Calculated properties

At the PBEsol+DMFT level, trigonal VReS₃Te (P3m1, No. 156) (using the MoReS₃Te cell parameters) shows a largest lasting moment of a d shell in the paramagnet of 0.470 μB, a largest instantaneous moment of a d shell of 1.827 μB and a mass enhancement of the quasiparticles of 1.203.